Simulation summary

According to B3LYP-D4/C-PCM, the second transition state in the aqueous cleavage of the Si-H bond of SiH(NH2)2-H (a cluster model of hydrogen-rich nitride or polysilazane) by HF2⁻ (3 further explicit waters, etchant at 1 mol/L, associative path; at this point: Si-O forms and 2 H transfers) has a Si-H distance (bond to the leaving group) of 1.496 Å, a magnitude of the imaginary frequency of 1019 cm-1, a Si-O distance (forming bond) of 2.096 Å and an angle between the forming bond and the bond to the leaving group of 82 degrees. At the ωB97M(2) with measured sublimation enthalpies and rev-vdW-DF2's formation energy of the solid level, the reaction Co(iPr-dad)2(g) + 2 SiH3CH3(g) → CoSi2(s) + 2 CH3CCH(g) + 4 C2H4(g) + 4 HCN(g) + 8 H2(g) (iPr-dad: 1,4-diisopropyl-1,4-diazabutadiene) (remark: the same calculation in ωB97M-V missed its lab check) shows a reaction enthalpy at 298 K of 11.47 eV. According to r2SCAN meta-GGA, an extra V atom in amorphous TiN (relaxed from the largest voids, mean over sites) (remark: not checked against measurements; a learned potential made the glass; an estimate, as the glass settled further at some sites) has a solution energy (against bulk V) of -0.14 eV. At the harmonic transition-state theory on rev-vdW-DF2 level, the surface reaction CH3C(C)CH2* → CH2C(C)CH2* + H* on aluminum-terminated D023-ZrAl3(110) (remark: this method missed its lab check on barriers) shows a log10 of the forward rate constant in s⁻¹ (200 °C) of 2.6, a log10 of the forward rate constant in s⁻¹ (300 °C) of 4.4, a log10 of the forward rate constant in s⁻¹ (400 °C) of 5.7 and a log10 of the backward rate constant in s⁻¹ (300 °C, per site at unit coverages) of 3.6. According to HSE06 ΔSCF on r2SCAN+rVV10 geometries, a surface Hf atom (bonded to 6 O and H; 1.4 Å below the adsorbate-free surface's top heavy atom) beside intact adsorbed SiH3(NiPr2) on bare monoclinic HfO2(-111) (coverage 0.76 per nm²) (remark: its lab check passed, but had no case like this; its calibration, in a metal, may not carry over; at best metastable, as a reacted form is lower; less sure for a transition metal in a compound) has a core-level Hf 4f7/2 binding energy (from the vacuum level of the adsorbate-free surface, calibrated to one measured line) of 21.55 eV. At the HSE06 on r2SCAN+rVV10 geometries level, wurtzite-type AlN containing Si at 6.25% of cation sites and charge-balancing cation vacancies at 2.08% of cation sites ((0001) layer, -2% biaxial strain, one quasi-random Al44Si3N48 structure, lowest polarization-inversion path found with no constraint on the path, 48 formula units) (remark: not checked against measurements) shows a switching barrier of 75.6 meV per formula unit. At the HISS level, interstitial O near the interfaces of the ZrO2/SiO2 stack on Si(001) (1.5 Å into the amorphous SiO2 from interface 3, the second interface of SiO2 with ZrO2, bonded to 1 O + 1 Si at charge 0, bonded to 2 Si at charge -2, Fermi level at the VBM of Si, against O2 molecules) (remark: one site in one model; not checked against measurements) shows a formation energy (charge 0) of 0.92 eV. According to rev-vdW-DF2//r2SCAN+rVV10, the reaction CH2CH(CH3)2* → H* + CH2C(CH3)2(g) (β-hydride elimination; the group's β H atom goes to a surface Ge atom that is two bonds from its site) at the two atoms of one dimer (Ge-CH2CH(CH3)2 and Ge-H) on otherwise clean Ge(001)-2×1 (2.56 nm² cell) (remark: not checked against measurements) has an activation barrier of 1.35 eV, a reverse barrier (from the adsorbed products) of 0.56 eV and an overall barrier (largest rise from any state to a later one, desorption included) of 1.59 eV. According to rev-vdW-DF2, the reaction SiH4* + Br* → SiH3* + HBr* on Mo/Si-terminated tetragonal MoSi2(110) (remark: not checked against measurements) has a reaction energy (each species adsorbed separately) of 1.27 eV. At the r2SCAN meta-GGA level, interstitial Fe in Al7BN8 [Cm] (an ordered alloy) (remark: a lower state may be missing) shows a local moment on the Fe atom (charge +2, in its PAW sphere) of 3.21 μB, a local moment on the Fe atom (charge +1, in its PAW sphere) of 2.65 μB, a local moment on the Fe atom (charge 0, in its PAW sphere) of 2.10 μB and a local moment on the Fe atom (charge -2, in its PAW sphere) of 2.10 μB. At the r2SCAN meta-GGA level, a scandium substitutional on niobium in niobium diboride [No. 191] (remark: not checked against measurements; the ideal crystal is unstable in this method) shows a solution energy (against bulk Sc and bulk Nb) of -1.49 eV. According to binary-encounter-Bethe (BEB) theory on G0W0 levels//ωB97X-D3(BJ), gaseous W(CO)5(NCMe) (name: (acetonitrile)pentacarbonyltungsten) (remark: not checked against measurements) has a total electron-impact ionization cross section at 8 eV of 0.460 Å², a total electron-impact ionization cross section at 10 eV of 1.85 Å², a total electron-impact ionization cross section at 12 eV of 3.07 Å², a total electron-impact ionization cross section at 15 eV of 4.92 Å², a total electron-impact ionization cross section at 20 eV of 10.5 Å² and a total electron-impact ionization cross section at 30 eV of 19.1 Å². At the r2SCAN meta-GGA level, an In atom (with a share of the trapped electrons; neighbours O at 2.06, 2.12, 2.18 and 2.38 Å; nearest metal In at 2.71 Å; 3.91 Å from the defect) at interstitial H (charge -1; as a hydroxyl; nearest metals In at 2.4 Å, Ga at 2.6 Å, In at 2.6 Å, In at 2.7 Å and In at 2.8 Å) in amorphous In-Ga oxide (In:Ga = 3:1) (remark: not checked against measurements; a learned potential made the glass; it may ionize in a larger cell; metals trap two of the electrons, and in HSE06 such forms are almost never as stable as charge +1; without the cell's charged background, about 0.2 eV higher per unit of positive charge; with the core hole its sign may differ) shows an initial-state In 1s binding-energy shift (relative to its element's mean in the defect-free film) of -0.14 eV and an initial-state In 1s binding-energy shift (relative to the same atom without the defect) of 0.32 eV. At the HSE06 hybrid DFT level, Ti on Al's site in wurtzite AlN [P63mc] (net spin 1 μB at charge 0 and 2 μB at charge -1) (remark: such values missed their lab check) shows a relaxation energy (charge 0, from the geometry of charge -1) of 0.81 eV, a Huang Rhys factor (charge 0, from the geometry of charge -1) of 11, an effective phonon energy (charge 0, along the 0/-1 configuration coordinate) of 64 meV, a relaxation energy (charge -1, from the geometry of charge 0) of 0.75 eV, a Huang Rhys factor (charge -1, from the geometry of charge 0) of 11 and an effective phonon energy (charge -1, along the 0/-1 configuration coordinate) of 58 meV. At the HSE06 on r2SCAN geometries level, an O atom (bonded to 3 In and 1 Zn; to 4 In without the defect; 3.76 Å from the defect) at interstitial H (charge -1; as a hydroxyl; nearest metals Zn at 2.4 Å, In at 2.6 Å, In at 2.6 Å, In at 2.7 Å and In at 2.9 Å) in In-Zn-O in the amorphous phase (In:Zn at. ratio 5:1) (remark: such values missed their lab check; a learned potential made the glass; metals trap two of the electrons, and in HSE06 such forms are almost never as stable as charge +1; includes a lasting rearrangement of the glass) shows a quadrupole coupling C_Q of ¹⁷O of -3.82 MHz. According to HSE06 hybrid DFT, a sulfur–nitrogen defect pair (S_{C}–N_{i}) in 4H-silicon carbide [No. 186] (4H polytype, charge 0, spin 1/2, on the hexagonal site of C, about C1 symmetry, nucleus: S with 1 N at 1.59 Å and 3 Si at 2.07 to 2.37 Å, part of the defect, 2.14 Å from the atom with the most spin) (remark: this charge is never the stable one; the isotropic part lacks core polarization) has a principal ³³S hyperfine value (smallest in size) of 31.6 MHz, a principal ³³S hyperfine value (middle in size) of 33.2 MHz and a principal ³³S hyperfine value (largest in size) of 38.8 MHz. According to r2SCAN meta-GGA, the Al-Ti pair (Al on Mo's site and Ti on Mo's site) in Mo [Im-3m] (108-site supercell, 4.47 Å apart, on lattice sites 4.46 Å apart, sharing 2 host neighbours) has a shortest Ti-Mo distance of 2.74 Å and a displacement of Ti off the lattice site of 0.01 Å. At the r2SCAN meta-GGA level, In on Sn's site next to N on O's site in rutile SnO2 [P42/mnm] (in its lowest form at each charge) (remark: the supercell may bias an open shell's anisotropy; not checked against measurements) shows a slope of the formation energy with tensile biaxial strain in the (001) plane (charge +3, Fermi level at the valence band top) of -144 meV/%, a slope of the formation energy with tensile strain under uniaxial stress along [100] (charge +3, Fermi level at the valence band top, minimum over orientations) of -54 meV/% and a slope of the formation energy with tensile strain under uniaxial stress along [100] (charge +3, Fermi level at the valence band top, maximum over orientations) of -4 meV/%. According to rev-vdW-DF2, the band of the symmetric N-H stretch of weakly hydrogen-bonded NH2 bonded to Hf and Si (the lower in wavenumber of 2 such; one mode per cell) at the reacting site after the step N-HfCl2(NH2)* + NH3 → N-HfCl(NH2)2* + HCl (earlier: HfCl4 binds at N-H and loses Cl as HCl, then NH3 replaces the grafted group's Cl with NH2, releasing HCl) on β-Si3N4(0001) with 6.0 NH2/nm² and 6.0 NH/nm² (A_cell = 1.5 nm²) (remark: such values missed their lab check in r2SCAN+rVV10; the product may have lower forms) has a harmonic wavenumber of 3274 cm-1. According to BEEF-vdW on rev-vdW-DF2 geometries, an ordered monolayer of the phosphonic acid C8H19O3P (R-PO(OH)2 → RPO3H* + ½ H2, R = octyl) on bare NiAl(110) (3.46 molecules per nm², 2 per cell) (remark: not checked against measurements) has a reaction energy per molecule (from the uncoated surface and the gas, negative if favourable) of -2.55 eV and a work function of the uncoated surface of 4.91 eV. At the LAK on r2SCAN geometries level, an O atom (bonded to 4 In; 2.89 Å from the defect) at an O vacancy holding two H (charge +2; as one H on metal and a hydroxyl; the missing O was bonded to 3 In and 1 Zn; nearest metals In at 2.1 Å, In at 2.3 Å, Zn at 2.3 Å, In at 2.6 Å and Ga at 3.3 Å) in amorphous multicomponent oxide with In, Ga and Zn cations in a mole ratio of 4:1:1 (remark: such values missed their lab check; a learned potential made the glass) shows a quadrupole coupling C_Q of ¹⁷O of -1.51 MHz. At the r2SCAN on HSE06 geometries level, a lanthanum–lanthanum defect pair (La_{Al}–La_{Al}) in α-alumina (charge +1, spin 1/2, about C1 symmetry, nucleus: Al with 6 O at 1.85 to 1.99 Å, 1.87 Å from the atom with the most spin) shows a quadrupole coupling eQVzz/h of ²⁷Al of 2.53 MHz and a net spin on the atom (in its Voronoi cell) of -0.005 electrons. At the PBEsol on r2SCAN geometries level, dissolved Be in titanium disilicide [No. 63] (chemical-potential range limited by precipitation of the pure elements or by vacancies forming spontaneously, without other compounds as competing phases) (remark: not checked against measurements) shows an equilibrium activation energy of diffusion as an interstitial, from its most stable site (Ti-rich) of 4.93 eV and an equilibrium activation energy of diffusion as an interstitial, from its most stable site (Si-rich) of 3.92 eV. At the HSE06 hybrid DFT level, a gallium–vacancy defect pair (Ga_{Mg}–v_{O}) in magnesium oxide [No. 225] (charge 0, spin 1/2, about C4v symmetry, nucleus: O with 5 Mg at 2.09 to 2.10 Å and 1 Ga at 2.34 Å, 2.34 Å from the atom with the most spin) shows an isotropic ¹⁷O hyperfine coupling a of -62.6 MHz, an axial ¹⁷O hyperfine coupling b (A∥ = a + 2b) of -6.47 MHz, a quadrupole coupling eQVzz/h of ¹⁷O of -0.96 MHz, a field-gradient asymmetry η of 0.00, a net spin on the atom (in its Voronoi cell) of 0.047 electrons and a net s spin on the atom (in its PAW sphere) of 0.007 electrons. At the r2SCAN meta-GGA level, a Ga atom (bonded to 4 O; 3.37 Å from the defect) at an O vacancy (charge +2; the missing O was bonded to 3 Ga; nearest metals Ga at 2.4 Å, Ga at 2.8 Å, Ga at 2.9 Å, Ga at 3.2 Å and Ga at 3.3 Å) in amorphous multicomponent oxide with In, Ga and Zn cations in a mole ratio of 1:4:1 (remark: not checked against measurements; a learned potential made the glass; includes a lasting rearrangement of the glass; without the cell's charged background, about 0.2 eV higher per unit of positive charge; with the core hole its sign may differ) shows an initial-state Ga 1s binding-energy shift (relative to its element's mean in the defect-free film) of -0.24 eV and an initial-state Ga 1s binding-energy shift (relative to the same atom without the defect) of -0.09 eV. According to r2SCAN meta-GGA, dissolved Ru in purple plague [No. 225] (chemical-potential range limited by precipitation of the pure elements or by vacancies forming spontaneously, without other compounds as competing phases) (remark: this method missed its lab check; this route is in doubt) has an equilibrium activation energy of diffusion by Al vacancies, from its most stable site (Au-rich) of 3.17 eV and an equilibrium activation energy of diffusion by Al vacancies, from its most stable site (Al-rich) of 6.07 eV. At the HISS level, a Ga dangling bond (backed by two As and one O) with added OH near the interface of Al2O3 on Ga-terminated GaAs(001) (in GaAs, 0.5 Å from the lower cation-terminated GaAs(001)/Al2O3 interface (no. 2)) (remark: one site in one model; the site was built around H, so may be tight; a lower structure may be missing; not checked against measurements) shows a passivation reaction energy (negative if exothermic) exchanging atoms with O2 molecules and H2 molecules (Fermi level at mid-gap of GaAs) of -3.83 eV and a passivation reaction energy (negative if exothermic) from H2O, releasing 1/2 H2 (Fermi level at mid-gap of GaAs) of -1.08 eV. At the r2SCAN-D4/SMD//B3LYP-D4 level, the wet-etch step in which H3PO4 in water breaks the W-O bond of the WO3 cluster model WO2(OH)-OWO2OH (6 additional explicit waters, etchant concentration 1 mol/L, via initial coordination of the entering group to the metal) (remark: this method missed its lab check; the vibrations don't confirm a saddle; includes the metal's uptake of water; the metal may hold too few waters; forms with a further bridge, which can be much lower, were left out) shows a Gibbs energy of the second transition state relative to the separated reactants (W-O breaks, 25 °C) of -21.7 kJ/mol. At the r2SCAN with HSE06 band edges level, a manganese substitutional on bismuth in Aurivillius-phase strontium bismuth tantalate [No. 36] (remark: this method missed its lab check on levels) shows a zero phonon line (electron capture at charge +1) of 2.27 eV, a relaxation energy (electron capture at charge +1) of 1.42 eV, a mean phonon energy (electron capture at charge +1) of 68 meV, a classical barrier to nonradiative capture (electron capture at charge +1) of 0.13 eV and an emission width at 300 K (electron capture at charge +1) of 0.79 eV. According to rev-vdW-DF2, an ordered monolayer of the carboxylic acid C12H25NO2 (R-COOH → RCOO* + ½ H2, R = 11-aminoundecyl) on (0001) face of bare ruthenium (areal density 3.97 nm⁻², 1-molecule supercell) (remark: this kind of calculation missed its lab check; such tilts were far too large) has a tilt of the tails from the surface normal of 46 degrees. At the DFT-LDA level, a bilayer of MoSiGeN4 (N-Ge-N-Mo-N-Si-N from the bottom) on MoSi2N4 sliding from AbBcBbA BaAcAaB to AbBcBbA CbBaBbC stacking (stacking order: bottom → top, anions: uppercase, in-plane lattices: strained to match) (remark: not checked against measurements) shows a lattice constant of 2.902 Å, a change in the electrostatic potential step (vacuum above minus below) of -99.3 mV, a switchable 2D polarization (half the magnitude of the change in the vertical dipole per area) of 0.440 pC/m, a sliding barrier (out of AbBcBbA BaAcAaB stacking) of 38.74 meV per unit cell, a sliding barrier per area (out of AbBcBbA BaAcAaB stacking) of 5.313 meV/Å² and a sliding barrier (out of AbBcBbA CbBaBbC stacking) of 0.34 meV per unit cell. At the rev-vdW-DF2 level, the band of the rock of NH2 bonded to Ga (4 modes per cell) at the reacting site before the step N-H* + HfCl4 → N-HfCl3* + HCl on GaN(10-10), with one NH2 on each top Ga and one H on each top N (1.0 nm² cell) (remark: not checked against measurements) shows an infrared intensity (per cell, field normal to the surface) of 1.0 km/mol.